First-principles data

compound & case & method & work function [eV] \\
\hline
B20 manganese monosilicide(001) surface & film 9.0 angstroms in thickness & GGA-PBEsol & 4.3 \\